When AuSe [I4/m] is calculated with HSE06, the calculated band gap with SOC is 0.00 eV. Measurements on AuSe (α, C2/m) find a band gap of 0.6 eV (bulk).

We ran r²SCAN on PuGe3 [Pm-3m] and found that its calculated band gap with SOC is 0.00 eV.